Computed values

1. RbFeS2 (space group Immm): r2SCAN+SOC orbital moment of Fe for c-axis magnetisation 0.033 μB, orbital moment μL of Fe for b-axis magnetisation 0.031 μB